First-principles data

Crystal & Symmetry & System & Theory & Density of states within about 0.4 eV of the Fermi level [states/eV per atom] \\
\hline
Ta$_3$MoN$_4$ & #10 & N-site B (next to 1 Mo and 5 Ta), 1 of 16 replaced & DFT-r2SCAN & 0.309 \\